At the DFT-r2SCAN level, Cu$_{4}$TaMg (F-43m, #216) (ε$_{biax}$ = +1.5% in the (001) plane) shows a volume of 14 Å3/atom.